compound	theory	relative energy E_rel (reference: P4332 structure) [meV per atom]
cubic strontium disilicide	PBE0	0.00